Relaxed structures from a DFT study of Sb at the coincidence interface of Mo(110) with TiN(001)

They can include metastable forms and reference structures, such as a clean host or a free molecule. Learned potentials proposed many of the starting structures, and made any amorphous part.

A periodic cell (Mo69N40SbTi40), relaxed in r2SCAN with the first 32 atoms held:
150
Lattice="8.1857 0 0 1.819 10.29 0 0 0 22.2019" pbc="T T T"
N 4.09 0.006 18.455
N 6.087 2.063 18.514
N 3.911 8.24 18.514
N 8.182 0.006 18.633
Ti 6.169 0.065 18.627
Ti 4.034 2.012 18.583
Ti 6.021 4.099 18.626
Ti 3.978 6.204 18.626
Ti 5.964 8.291 18.583
Ti 3.829 10.238 18.627
N 2.019 2.012 18.674
Ti 8.172 2.114 18.725
N 4.009 4.093 18.707
N 8.087 4.115 18.713
Ti 1.993 4.153 18.685
N 1.911 6.188 18.713
N 5.989 6.21 18.707
Ti 8.005 6.15 18.685
Ti 1.826 8.189 18.725
N 7.979 8.291 18.674
Mo 4.085 3.926 20.912
Mo 5.914 6.377 20.912
Mo 2.296 1.406 21.02
Mo 7.702 8.897 21.02
Mo 7.676 1.219 21.227
Mo 5.025 1.287 21.184
Mo 6.89 3.856 21.203
Mo 3.109 6.447 21.203
Mo 4.973 9.016 21.184
Mo 2.322 9.084 21.227
Mo 1.296 3.853 21.275
Mo 8.702 6.45 21.275
Mo 3.181 2.594 1.115
Mo 5.885 2.572 1.101
Mo 5.005 5.139 1.098
Mo 4.12 7.711 1.098
Mo 6.822 7.687 1.113
Mo 5.91 10.287 1.068
Mo 1.374 0.036 1.161
Mo 0.458 2.542 1.175
Mo 2.305 5.132 1.152
Mo 7.701 5.149 1.151
Mo 9.544 7.741 1.174
Mo 8.63 10.245 1.161
Mo 2.293 1.268 3.351
Mo 5.001 1.273 3.355
Mo 7.725 1.273 3.366
Mo 1.372 3.836 3.375
Mo 4.102 3.846 3.355
Mo 6.816 3.846 3.36
Mo 3.195 6.418 3.354
Mo 5.907 6.417 3.358
Mo 8.644 6.415 3.361
Mo 2.282 8.995 3.376
Mo 5.011 8.986 3.352
Mo 7.716 8.992 3.351
Mo 0.469 2.552 5.566
Mo 3.198 2.555 5.603
Mo 5.929 2.556 5.563
Mo 2.279 5.13 5.574
Mo 5.004 5.13 5.596
Mo 7.73 5.119 5.58
Mo 1.365 7.685 5.566
Mo 4.105 7.69 5.572
Mo 6.824 7.675 5.59
Mo 3.196 10.259 5.571
Mo 5.901 10.259 5.572
Mo 8.634 10.258 5.592
Mo 7.811 1.209 7.795
Mo 2.245 1.272 7.792
Mo 1.36 3.796 7.818
Mo 6.898 3.85 7.803
Mo 4.082 3.937 7.836
Mo 3.121 6.406 7.767
Mo 5.921 6.376 7.841
Mo 8.669 6.421 7.797
Mo 7.739 8.903 7.772
Mo 2.278 8.989 7.802
Sb 5.042 1.282 7.925
Mo 4.955 8.899 7.852
Mo 8.304 2.48 9.997
Mo 1.607 7.909 10.028
Mo 3.637 10.115 9.963
Mo 8.32 10.285 9.994
Mo 3.638 2.187 10.077
Mo 5.764 4.138 10.109
Mo 2.168 4.552 10.105
Mo 7.803 5.844 10.114
Mo 4.244 6.32 10.093
Mo 6.229 8.258 10.053
Ti 4.084 0.022 12.035
Ti 0.002 0.013 12.106
N 6.148 0.025 12.144
Ti 1.97 2.104 12.137
Ti 6.077 2.08 12.097
Ti 3.906 8.261 12.141
N 2.031 0.021 12.165
N 4.01 2.078 12.175
N 8.128 2.091 12.177
Ti 8.085 4.133 12.2
Ti 3.979 4.164 12.222
Ti 1.892 6.204 12.231
Ti 5.995 6.193 12.226
N 1.852 8.237 12.21
Ti 7.996 8.228 12.152
N 5.964 8.268 12.217
N 6.024 4.121 12.265
N 1.942 4.164 12.278
N 3.952 6.224 12.265
N 8.03 6.178 12.285
N 4.085 0.021 14.237
Ti 2.035 0.015 14.269
Ti 6.136 0.027 14.259
N 8.175 0.018 14.286
N 1.991 2.075 14.32
Ti 4.032 2.062 14.271
N 6.085 2.071 14.274
Ti 8.133 2.074 14.283
Ti 6.032 4.118 14.344
Ti 1.853 8.251 14.312
N 3.903 8.255 14.293
Ti 5.955 8.269 14.304
N 7.998 8.253 14.323
Ti 1.95 4.138 14.365
N 3.991 4.132 14.361
N 8.083 4.132 14.358
N 1.901 6.192 14.368
Ti 3.954 6.205 14.358
N 5.994 6.193 14.365
Ti 8.033 6.187 14.374
N 2.037 0.013 16.444
Ti 4.086 0.016 16.441
N 6.136 0.013 16.439
N 4.04 2.067 16.444
Ti 8.18 0.015 16.485
Ti 1.985 2.059 16.51
Ti 6.099 2.058 16.46
N 8.137 2.065 16.479
N 1.947 4.125 16.533
Ti 3.991 4.118 16.532
N 6.045 4.127 16.497
Ti 8.095 4.114 16.515
Ti 1.896 6.197 16.513
N 3.947 6.185 16.502
Ti 6.003 6.193 16.535
N 8.046 6.19 16.535
N 5.953 8.249 16.452
N 1.855 8.251 16.491
Ti 3.896 8.258 16.46
Ti 8.008 8.257 16.512

A periodic cell (Mo70N40SbTi40), relaxed in r2SCAN with the first 32 atoms held:
151
Lattice="8.1857 0 0 1.819 10.29 0 0 0 22.2019" pbc="T T T"
N 4.09 0.006 18.455
N 6.087 2.063 18.514
N 3.911 8.24 18.514
N 8.182 0.006 18.633
Ti 6.169 0.065 18.627
Ti 4.034 2.012 18.583
Ti 6.021 4.099 18.626
Ti 3.978 6.204 18.626
Ti 5.964 8.291 18.583
Ti 3.829 10.238 18.627
N 2.019 2.012 18.674
Ti 8.172 2.114 18.725
N 4.009 4.093 18.707
N 8.087 4.115 18.713
Ti 1.993 4.153 18.685
N 1.911 6.188 18.713
N 5.989 6.21 18.707
Ti 8.005 6.15 18.685
Ti 1.826 8.189 18.725
N 7.979 8.291 18.674
Mo 4.085 3.926 20.912
Mo 5.914 6.377 20.912
Mo 2.296 1.406 21.02
Mo 7.702 8.897 21.02
Mo 7.676 1.219 21.227
Mo 5.025 1.287 21.184
Mo 6.89 3.856 21.203
Mo 3.109 6.447 21.203
Mo 4.973 9.016 21.184
Mo 2.322 9.084 21.227
Mo 1.296 3.853 21.275
Mo 8.702 6.45 21.275
Mo 4.09 0.007 1.048
Mo 1.369 0.048 1.14
Mo 3.176 2.606 1.096
Mo 5.879 2.582 1.085
Mo 2.303 5.147 1.14
Mo 4.998 5.151 1.074
Mo 7.695 5.157 1.141
Mo 4.118 7.722 1.086
Mo 6.822 7.696 1.096
Mo 8.627 10.255 1.141
Mo 0.459 2.554 1.157
Mo 9.537 7.749 1.158
Mo 2.291 1.29 3.325
Mo 4.995 1.298 3.318
Mo 7.715 1.293 3.334
Mo 1.358 3.864 3.339
Mo 4.096 3.866 3.326
Mo 6.813 3.875 3.326
Mo 3.183 6.428 3.326
Mo 5.9 6.438 3.327
Mo 8.638 6.439 3.339
Mo 2.281 9.009 3.334
Mo 5 9.006 3.318
Mo 7.706 9.014 3.325
Mo 1.354 0.013 5.529
Mo 4.088 0.007 5.537
Mo 6.822 0.002 5.529
Mo 0.472 2.578 5.534
Mo 3.181 2.598 5.542
Mo 5.92 2.602 5.505
Mo 2.271 5.149 5.549
Mo 7.723 5.155 5.549
Mo 4.076 7.7 5.504
Mo 6.814 7.704 5.541
Mo 9.522 7.726 5.532
Mo 4.997 5.151 5.567
Mo 5.109 1.451 7.625
Mo 4.883 8.849 7.623
Mo 2.257 1.312 7.742
Mo 7.74 1.286 7.748
Mo 2.255 9.018 7.747
Mo 7.74 8.993 7.74
Mo 1.356 3.817 7.778
Mo 4.119 3.916 7.828
Mo 6.918 3.907 7.759
Mo 3.078 6.396 7.759
Mo 5.877 6.388 7.828
Mo 8.638 6.487 7.778
Sb 4.087 0.003 9.533
Mo 1.427 0.06 9.953
Mo 8.317 2.437 10.004
Mo 3.55 2.52 10.027
Mo 6.462 7.776 10.018
Mo 1.683 7.864 10
Mo 8.566 10.245 9.952
Mo 5.845 4.137 10.124
Mo 2.067 4.537 10.149
Mo 7.938 5.757 10.145
Mo 4.152 6.165 10.124
N 2.023 0.003 12.14
N 6.156 0.01 12.139
Ti 6.082 2.066 12.13
Ti 3.916 8.237 12.129
Ti 4.09 0.005 12.21
Ti 8.182 0.007 12.224
Ti 1.959 2.084 12.198
N 4.014 2.079 12.174
N 8.121 2.087 12.22
N 1.877 8.217 12.219
N 5.986 8.223 12.172
Ti 8.039 8.219 12.199
Ti 3.986 4.14 12.286
N 6.029 4.104 12.277
Ti 8.085 4.11 12.299
N 1.94 4.151 12.312
Ti 1.913 6.194 12.297
N 3.971 6.198 12.277
Ti 6.014 6.163 12.283
N 8.06 6.151 12.311
Ti 2.034 0.002 14.3
N 4.09 0.006 14.274
Ti 6.145 0.011 14.3
N 8.182 0.006 14.336
N 1.993 2.063 14.343
Ti 4.033 2.063 14.325
N 6.085 2.062 14.293
Ti 8.132 2.068 14.339
Ti 1.867 8.235 14.338
N 3.913 8.241 14.292
Ti 5.964 8.24 14.323
N 8.005 8.24 14.342
Ti 1.952 4.124 14.403
N 3.995 4.124 14.392
Ti 6.038 4.109 14.372
N 8.088 4.122 14.4
N 1.911 6.181 14.4
Ti 3.96 6.193 14.374
N 6.003 6.178 14.391
Ti 8.045 6.178 14.403
Ti 4.089 0.006 16.428
N 2.038 0.005 16.462
N 6.141 0.008 16.462
Ti 8.182 0.006 16.487
Ti 1.992 2.051 16.518
N 4.042 2.062 16.466
Ti 6.096 2.052 16.469
N 8.14 2.059 16.506
Ti 3.994 4.115 16.54
N 6.047 4.122 16.513
Ti 8.097 4.109 16.529
Ti 1.901 6.194 16.529
N 3.951 6.181 16.513
Ti 6.005 6.189 16.541
N 1.858 8.244 16.506
N 5.956 8.241 16.465
Ti 3.902 8.251 16.468
Ti 8.006 8.252 16.517
N 1.949 4.119 16.553
N 8.049 6.185 16.552

A periodic cell (Mo69N40SbTi40), relaxed in r2SCAN with the first 32 atoms held:
150
Lattice="8.1857 0 0 1.819 10.29 0 0 0 22.2019" pbc="T T T"
N 4.09 0.006 18.455
N 6.087 2.063 18.514
N 3.911 8.24 18.514
N 8.182 0.006 18.633
Ti 6.169 0.065 18.627
Ti 4.034 2.012 18.583
Ti 6.021 4.099 18.626
Ti 3.978 6.204 18.626
Ti 5.964 8.291 18.583
Ti 3.829 10.238 18.627
N 2.019 2.012 18.674
Ti 8.172 2.114 18.725
N 4.009 4.093 18.707
N 8.087 4.115 18.713
Ti 1.993 4.153 18.685
N 1.911 6.188 18.713
N 5.989 6.21 18.707
Ti 8.005 6.15 18.685
Ti 1.826 8.189 18.725
N 7.979 8.291 18.674
Mo 4.085 3.926 20.912
Mo 5.914 6.377 20.912
Mo 2.296 1.406 21.02
Mo 7.702 8.897 21.02
Mo 7.676 1.219 21.227
Mo 5.025 1.287 21.184
Mo 6.89 3.856 21.203
Mo 3.109 6.447 21.203
Mo 4.973 9.016 21.184
Mo 2.322 9.084 21.227
Mo 1.296 3.853 21.275
Mo 8.702 6.45 21.275
Mo 4.097 0.011 1.057
Mo 3.184 2.614 1.105
Mo 5.884 2.587 1.094
Mo 2.312 5.151 1.145
Mo 5.008 5.155 1.086
Mo 7.704 5.161 1.147
Mo 4.125 7.728 1.088
Mo 6.827 7.702 1.105
Mo 8.636 10.262 1.149
Mo 1.377 0.055 1.151
Mo 0.464 2.562 1.168
Mo 9.547 7.754 1.164
Mo 2.302 1.302 3.335
Mo 5.011 1.311 3.338
Mo 7.726 1.312 3.347
Mo 4.11 3.872 3.345
Mo 3.205 6.438 3.34
Mo 5.915 6.448 3.342
Mo 8.656 6.446 3.347
Mo 5.017 9.02 3.338
Mo 7.725 9.025 3.339
Mo 1.373 3.872 3.358
Mo 6.822 3.877 3.351
Mo 2.295 9.021 3.35
Mo 1.365 0.045 5.542
Mo 4.104 0.026 5.546
Mo 1.386 7.733 5.543
Mo 4.115 7.746 5.544
Mo 6.853 7.711 5.549
Mo 6.836 0.023 5.561
Mo 0.483 2.588 5.56
Mo 3.206 2.604 5.589
Mo 5.923 2.59 5.566
Mo 2.299 5.174 5.566
Mo 5.021 5.166 5.587
Mo 7.745 5.161 5.563
Mo 4.96 9.05 7.635
Mo 7.808 9.04 7.69
Mo 2.324 1.312 7.785
Mo 7.767 1.292 7.79
Mo 5.058 1.367 7.85
Mo 1.365 3.85 7.791
Mo 4.105 3.902 7.83
Mo 6.91 3.893 7.761
Mo 3.146 6.437 7.765
Mo 5.922 6.39 7.782
Mo 8.695 6.479 7.792
Mo 2.308 9.05 7.783
Mo 6.452 0.196 9.925
Sb 6.239 8.307 9.855
Mo 3.751 2.044 10.045
Mo 8.38 2.411 9.996
Mo 1.745 7.861 10.001
Mo 3.56 10.223 9.975
Mo 5.75 4.037 10.088
Mo 2.212 4.511 10.089
Mo 7.779 5.817 10.091
Mo 4.235 6.195 10.124
Ti 5.905 10.267 12.033
Ti 6.082 2.044 12.119
Ti 1.992 2.072 12.139
Ti 7.96 8.222 12.066
N 7.962 10.289 12.15
Ti 9.989 10.276 12.1
N 4.024 2.032 12.21
N 8.14 2.072 12.194
Ti 3.99 4.119 12.217
Ti 8.085 4.114 12.19
Ti 1.883 6.194 12.201
N 1.835 8.222 12.197
Ti 3.925 8.227 12.167
N 3.837 10.28 12.161
N 1.951 4.138 12.264
N 6.029 4.091 12.259
N 3.948 6.184 12.279
Ti 5.993 6.189 12.259
N 8.027 6.161 12.258
N 5.936 8.228 12.429
N 4.084 0.006 14.261
Ti 6.134 0 14.279
N 8.177 -0.001 14.281
Ti 4.035 2.041 14.305
N 6.086 2.049 14.281
N 1.99 2.056 14.317
Ti 8.137 2.058 14.3
Ti 6.034 4.097 14.347
Ti 1.842 8.235 14.305
N 3.888 8.236 14.313
N 8 8.233 14.331
Ti 3.854 10.284 14.271
Ti 1.95 4.121 14.354
N 3.991 4.114 14.36
N 8.084 4.118 14.351
N 1.896 6.175 14.357
Ti 3.947 6.185 14.358
N 5.99 6.168 14.383
Ti 8.033 6.177 14.359
Ti 5.957 8.243 14.398
N 6.137 0.003 16.447
N 2.035 0.006 16.45
Ti 4.084 0.007 16.45
Ti 8.18 0.005 16.484
Ti 6.1 2.05 16.457
Ti 1.984 2.054 16.509
N 4.04 2.059 16.453
N 8.138 2.055 16.485
N 1.946 4.116 16.529
Ti 3.988 4.11 16.534
N 6.045 4.117 16.501
Ti 8.097 4.106 16.512
Ti 1.894 6.186 16.515
N 3.944 6.176 16.506
Ti 6.002 6.179 16.539
N 8.044 6.18 16.533
N 1.853 8.242 16.489
Ti 3.889 8.247 16.469
N 5.952 8.239 16.5
Ti 8.011 8.246 16.529

A periodic cell (Mo69N40SbTi40), relaxed in r2SCAN with the first 32 atoms held:
150
Lattice="8.1857 0 0 1.819 10.29 0 0 0 22.2019" pbc="T T T"
N 4.09 0.006 18.455
N 6.087 2.063 18.514
N 3.911 8.24 18.514
N 8.182 0.006 18.633
Ti 6.169 0.065 18.627
Ti 4.034 2.012 18.583
Ti 6.021 4.099 18.626
Ti 3.978 6.204 18.626
Ti 5.964 8.291 18.583
Ti 3.829 10.238 18.627
N 2.019 2.012 18.674
Ti 8.172 2.114 18.725
N 4.009 4.093 18.707
N 8.087 4.115 18.713
Ti 1.993 4.153 18.685
N 1.911 6.188 18.713
N 5.989 6.21 18.707
Ti 8.005 6.15 18.685
Ti 1.826 8.189 18.725
N 7.979 8.291 18.674
Mo 4.085 3.926 20.912
Mo 5.914 6.377 20.912
Mo 2.296 1.406 21.02
Mo 7.702 8.897 21.02
Mo 7.676 1.219 21.227
Mo 5.025 1.287 21.184
Mo 6.89 3.856 21.203
Mo 3.109 6.447 21.203
Mo 4.973 9.016 21.184
Mo 2.322 9.084 21.227
Mo 1.296 3.853 21.275
Mo 8.702 6.45 21.275
Mo 1.377 0.044 1.149
Mo 4.096 0.004 1.058
Mo 3.185 2.603 1.103
Mo 5.888 2.578 1.091
Mo 2.31 5.142 1.145
Mo 5.007 5.15 1.089
Mo 7.703 5.154 1.145
Mo 4.125 7.72 1.089
Mo 6.829 7.693 1.103
Mo 8.635 10.252 1.15
Mo 0.466 2.549 1.163
Mo 9.55 7.745 1.165
Mo 2.302 1.284 3.337
Mo 5.007 1.292 3.339
Mo 1.377 3.863 3.346
Mo 4.112 3.859 3.34
Mo 6.828 3.861 3.344
Mo 3.204 6.43 3.346
Mo 5.913 6.428 3.338
Mo 2.302 9 3.349
Mo 5.024 8.998 3.335
Mo 7.726 9.007 3.335
Mo 7.732 1.29 3.355
Mo 8.653 6.434 3.351
Mo 4.112 0.008 5.545
Mo 0.483 2.569 5.545
Mo 1.382 7.714 5.547
Mo 8.665 10.273 5.536
Mo 3.196 2.59 5.569
Mo 5.918 2.572 5.559
Mo 2.294 5.146 5.559
Mo 5.02 5.146 5.581
Mo 7.74 5.137 5.566
Mo 4.12 7.719 5.561
Mo 6.837 7.701 5.564
Mo 3.225 10.283 5.555
Mo 7.819 1.281 7.688
Mo 5.001 1.367 7.721
Mo 7.733 8.941 7.681
Mo 2.327 1.283 7.777
Mo 1.375 3.833 7.791
Mo 4.116 3.893 7.811
Mo 6.907 3.869 7.788
Mo 3.14 6.424 7.755
Mo 5.93 6.39 7.82
Mo 8.683 6.451 7.792
Mo 5.013 8.945 7.826
Mo 2.329 9.016 7.776
Sb 6.399 0.212 9.833
Mo 8.386 2.504 9.942
Mo 3.724 2.09 10.039
Mo 1.605 7.913 10.005
Mo 3.72 10.115 9.962
Mo 5.725 4.094 10.086
Mo 2.211 4.529 10.074
Mo 7.759 5.859 10.102
Mo 4.274 6.359 10.065
Mo 6.259 8.257 10.083
Ti 8.14 0.019 12.041
Ti 4.097 0.006 12.091
Ti 6.085 2.042 12.095
Ti 1.978 2.075 12.108
Ti 3.888 8.265 12.142
N 2.01 0.011 12.179
N 4.012 2.059 12.195
N 8.136 2.08 12.162
Ti 3.982 4.146 12.205
Ti 8.083 4.116 12.181
Ti 1.883 6.199 12.19
Ti 5.993 6.182 12.211
N 1.836 8.236 12.189
N 5.954 8.248 12.235
Ti 7.988 8.24 12.216
N 1.948 4.15 12.259
N 6.023 4.097 12.253
N 3.948 6.216 12.256
N 8.026 6.166 12.28
N 7.931 10.281 12.416
Ti 2.022 0.009 14.285
N 4.069 0.01 14.278
N 8.179 0.011 14.303
N 1.988 2.067 14.307
Ti 4.035 2.053 14.286
N 6.086 2.071 14.293
Ti 8.133 2.066 14.299
Ti 6.03 4.11 14.347
N 8.083 4.12 14.346
Ti 3.947 6.197 14.348
N 3.894 8.247 14.293
Ti 1.847 8.25 14.307
Ti 5.945 8.257 14.317
Ti 6.137 0.017 14.38
Ti 1.951 4.129 14.355
N 3.99 4.124 14.353
N 1.897 6.186 14.352
N 5.991 6.182 14.362
Ti 8.032 6.17 14.369
N 7.99 8.234 14.356
N 2.034 0.01 16.45
Ti 4.081 0.01 16.452
N 6.136 0.008 16.499
Ti 8.182 0.011 16.506
Ti 1.984 2.059 16.509
N 4.037 2.066 16.455
Ti 6.097 2.058 16.471
N 8.138 2.061 16.486
N 1.946 4.12 16.528
Ti 3.989 4.119 16.528
N 6.045 4.125 16.498
Ti 8.096 4.11 16.507
Ti 1.895 6.188 16.514
N 3.946 6.181 16.5
Ti 6 6.185 16.536
N 8.045 6.182 16.536
N 1.853 8.245 16.494
Ti 3.89 8.249 16.46
N 5.949 8.242 16.462
Ti 8.008 8.247 16.519

A periodic cell (Mo69N40SbTi40), relaxed in r2SCAN with the first 32 atoms held:
150
Lattice="8.1857 0 0 1.819 10.29 0 0 0 22.2019" pbc="T T T"
N 4.09 0.006 18.455
N 6.087 2.063 18.514
N 3.911 8.24 18.514
N 8.182 0.006 18.633
Ti 6.169 0.065 18.627
Ti 4.034 2.012 18.583
Ti 6.021 4.099 18.626
Ti 3.978 6.204 18.626
Ti 5.964 8.291 18.583
Ti 3.829 10.238 18.627
N 2.019 2.012 18.674
Ti 8.172 2.114 18.725
N 4.009 4.093 18.707
N 8.087 4.115 18.713
Ti 1.993 4.153 18.685
N 1.911 6.188 18.713
N 5.989 6.21 18.707
Ti 8.005 6.15 18.685
Ti 1.826 8.189 18.725
N 7.979 8.291 18.674
Mo 4.085 3.926 20.912
Mo 5.914 6.377 20.912
Mo 2.296 1.406 21.02
Mo 7.702 8.897 21.02
Mo 7.676 1.219 21.227
Mo 5.025 1.287 21.184
Mo 6.89 3.856 21.203
Mo 3.109 6.447 21.203
Mo 4.973 9.016 21.184
Mo 2.322 9.084 21.227
Mo 1.296 3.853 21.275
Mo 8.702 6.45 21.275
Mo 4.087 0.005 1.061
Mo 3.173 2.601 1.106
Mo 5.877 2.579 1.094
Mo 2.299 5.142 1.147
Mo 4.996 5.148 1.088
Mo 7.691 5.156 1.143
Mo 4.116 7.72 1.09
Mo 6.816 7.695 1.106
Mo 8.622 10.254 1.15
Mo 1.366 0.044 1.157
Mo 0.454 2.55 1.167
Mo 9.537 7.748 1.164
Mo 2.285 1.287 3.343
Mo 4.985 1.288 3.347
Mo 4.094 3.859 3.345
Mo 6.803 3.862 3.347
Mo 3.181 6.436 3.343
Mo 5.893 6.439 3.341
Mo 8.629 6.439 3.348
Mo 4.996 9.006 3.347
Mo 7.703 9.015 3.342
Mo 7.71 1.29 3.363
Mo 1.355 3.855 3.351
Mo 2.276 9.011 3.351
Mo 2.268 5.141 5.54
Mo 7.718 5.138 5.54
Mo 9.531 7.735 5.538
Mo 0.454 2.559 5.553
Mo 3.169 2.577 5.585
Mo 5.889 2.571 5.564
Mo 4.985 5.147 5.571
Mo 4.083 7.726 5.557
Mo 6.794 7.719 5.58
Mo 3.171 10.287 5.586
Mo 5.9 10.287 5.561
Mo 8.622 10.288 5.578
Mo 6.843 3.836 7.721
Mo 3.094 6.412 7.742
Mo 8.686 6.488 7.658
Mo 7.71 1.248 7.801
Mo 2.285 1.271 7.776
Mo 5.019 1.326 7.824
Mo 1.323 3.782 7.783
Mo 4.046 3.887 7.801
Mo 5.849 6.424 7.774
Mo 2.263 9.032 7.805
Mo 4.959 8.973 7.846
Mo 7.691 9.006 7.782
Sb 7.704 5.59 9.867
Mo 6.374 0.135 9.955
Mo 3.73 2.004 10.038
Mo 8.413 2.326 10.008
Mo 5.588 3.819 10.035
Mo 1.646 7.883 10.019
Mo 3.554 10.14 9.973
Mo 2.17 4.526 10.099
Mo 4.21 6.302 10.062
Mo 6.258 8.166 10.051
Ti 5.92 10.282 12.046
Ti 1.996 2.092 12.146
Ti 6.103 2.056 12.118
Ti 3.921 8.229 12.122
Ti 10.003 10.289 12.11
N 6.152 0.008 12.172
N 4.027 2.04 12.212
N 8.154 2.083 12.196
Ti 3.999 4.144 12.2
N 6.031 4.093 12.248
Ti 8.089 4.155 12.171
Ti 6.061 6.135 12.153
N 1.865 8.231 12.204
N 5.982 8.235 12.207
Ti 8.018 8.217 12.198
N 3.853 10.284 12.169
N 1.964 4.15 12.266
Ti 1.903 6.201 12.255
N 3.991 6.195 12.256
N 8.077 6.196 12.462
N 4.095 0.001 14.245
N 0.002 0.009 14.287
Ti 6.143 0.017 14.286
Ti 4.04 2.047 14.297
N 1.996 2.063 14.317
N 6.094 2.064 14.282
Ti 8.146 2.066 14.299
Ti 3.974 6.191 14.349
Ti 1.866 8.243 14.324
N 3.917 8.238 14.287
Ti 5.965 8.242 14.297
N 8.01 8.246 14.349
Ti 3.865 10.288 14.271
Ti 1.96 4.128 14.361
N 4.003 4.12 14.353
Ti 6.042 4.107 14.357
N 8.095 4.114 14.363
N 1.922 6.184 14.385
N 6.004 6.178 14.366
Ti 8.045 6.178 14.437
N 2.042 0.007 16.445
Ti 4.09 0.008 16.444
N 6.142 0.008 16.449
Ti 8.186 0.008 16.488
Ti 1.991 2.053 16.509
N 4.045 2.06 16.452
Ti 6.102 2.053 16.458
N 8.142 2.058 16.485
N 1.953 4.117 16.533
Ti 3.996 4.114 16.533
N 6.051 4.122 16.501
Ti 8.102 4.106 16.526
Ti 1.907 6.191 16.523
N 3.956 6.179 16.502
N 1.863 8.245 16.499
N 5.958 8.242 16.454
Ti 3.901 8.25 16.46
Ti 8.014 8.252 16.515
Ti 6.005 6.186 16.554
N 8.051 6.183 16.571

A periodic cell (Mo69N40SbTi40), relaxed in r2SCAN with the first 32 atoms held:
150
Lattice="8.1857 0 0 1.819 10.29 0 0 0 22.2019" pbc="T T T"
N 4.09 0.006 18.455
N 6.087 2.063 18.514
N 3.911 8.24 18.514
N 8.182 0.006 18.633
Ti 6.169 0.065 18.627
Ti 4.034 2.012 18.583
Ti 6.021 4.099 18.626
Ti 3.978 6.204 18.626
Ti 5.964 8.291 18.583
Ti 3.829 10.238 18.627
N 2.019 2.012 18.674
Ti 8.172 2.114 18.725
N 4.009 4.093 18.707
N 8.087 4.115 18.713
Ti 1.993 4.153 18.685
N 1.911 6.188 18.713
N 5.989 6.21 18.707
Ti 8.005 6.15 18.685
Ti 1.826 8.189 18.725
N 7.979 8.291 18.674
Mo 4.085 3.926 20.912
Mo 5.914 6.377 20.912
Mo 2.296 1.406 21.02
Mo 7.702 8.897 21.02
Mo 7.676 1.219 21.227
Mo 5.025 1.287 21.184
Mo 6.89 3.856 21.203
Mo 3.109 6.447 21.203
Mo 4.973 9.016 21.184
Mo 2.322 9.084 21.227
Mo 1.296 3.853 21.275
Mo 8.702 6.45 21.275
Mo 4.083 0.008 1.057
Mo 3.168 2.603 1.109
Mo 5.873 2.582 1.093
Mo 2.295 5.144 1.143
Mo 4.991 5.149 1.085
Mo 7.687 5.159 1.143
Mo 4.109 7.723 1.093
Mo 6.811 7.698 1.103
Mo 1.361 0.047 1.151
Mo 8.634 2.553 1.164
Mo 9.53 7.751 1.163
Mo 8.618 10.257 1.153
Mo 2.274 1.295 3.339
Mo 4.975 1.296 3.347
Mo 4.083 3.865 3.343
Mo 6.79 3.859 3.342
Mo 3.172 6.435 3.338
Mo 5.885 6.441 3.338
Mo 8.62 6.44 3.345
Mo 4.984 9.014 3.342
Mo 7.688 9.02 3.338
Mo 7.697 1.292 3.357
Mo 1.341 3.86 3.353
Mo 2.264 9.012 3.353
Mo 2.258 5.148 5.548
Mo 7.686 5.144 5.537
Mo 4.074 7.719 5.543
Mo 9.509 7.736 5.519
Mo 1.34 0.028 5.557
Mo 4.063 0.008 5.568
Mo 6.779 0.007 5.567
Mo 3.159 2.577 5.588
Mo 5.88 2.57 5.57
Mo 8.622 2.577 5.561
Mo 4.977 5.148 5.571
Mo 6.776 7.719 5.567
Mo 3.109 6.387 7.712
Mo 8.578 6.423 7.68
Mo 2.254 9.077 7.675
Mo 2.266 1.318 7.804
Mo 5.004 1.344 7.847
Mo 7.701 1.275 7.804
Mo 1.305 3.841 7.778
Mo 4.077 3.882 7.804
Mo 6.86 3.857 7.754
Mo 5.858 6.418 7.809
Mo 4.909 8.971 7.808
Mo 7.64 9.001 7.777
Sb 1.561 7.726 9.82
Mo 6.453 0.057 9.98
Mo 8.388 2.396 10.011
Mo 7.731 5.673 10.011
Mo 6.16 8.29 10.016
Mo 3.605 10.196 9.996
Mo 3.732 1.961 10.061
Mo 5.712 3.998 10.065
Mo 2.325 4.308 10.11
Mo 4.236 6.217 10.09
Ti 6.108 2.048 12.13
Ti 1.906 6.213 12.134
Ti 8.054 8.203 12.083
Ti 5.932 10.27 12.083
Ti 0.017 0.001 12.203
N 2.046 0.001 12.193
N 6.17 -0.001 12.168
N 4.046 2.03 12.219
Ti 2.009 2.067 12.158
N 8.161 2.076 12.198
Ti 4.01 4.125 12.225
Ti 8.117 4.116 12.183
Ti 6.027 6.175 12.184
N 8.051 6.153 12.231
Ti 3.915 8.245 12.189
N 5.999 8.238 12.212
N 1.978 4.143 12.269
N 6.049 4.09 12.251
N 3.98 6.202 12.25
N 1.893 8.264 12.416
N 0.011 0.012 14.331
Ti 6.154 0 14.286
Ti 4.055 2.044 14.306
N 2.007 2.063 14.328
N 6.104 2.055 14.288
Ti 8.148 2.072 14.315
Ti 6.051 4.107 14.346
N 8.102 4.123 14.346
Ti 3.963 6.192 14.339
N 6.013 6.176 14.347
N 3.929 8.239 14.315
Ti 5.983 8.242 14.306
N 8.011 8.232 14.329
Ti 3.873 10.287 14.304
N 5.925 10.288 14.256
Ti 1.967 4.13 14.359
N 4.007 4.119 14.36
N 1.917 6.174 14.36
Ti 8.055 6.171 14.362
Ti 1.864 8.23 14.389
Ti 4.096 0.007 16.444
Ti 0.003 0.007 16.491
N 2.048 0.007 16.463
N 6.146 0.005 16.454
Ti 1.994 2.057 16.513
N 4.048 2.06 16.455
Ti 6.106 2.056 16.463
N 8.146 2.061 16.494
N 1.954 4.117 16.529
Ti 3.998 4.113 16.531
N 6.054 4.121 16.498
Ti 8.103 4.112 16.506
Ti 1.906 6.185 16.532
N 3.956 6.176 16.501
Ti 6.011 6.182 16.533
N 8.054 6.182 16.531
N 1.862 8.241 16.537
Ti 3.907 8.246 16.466
N 5.963 8.238 16.456
Ti 8.013 8.243 16.528
